Calculated properties

According to PET-OMAD-S (machine-learned potential), Mg4Se3Te (Cm, No. 8) (-0.5% [010] uniaxial strain) has a volume of 27.8 Å³ per atom.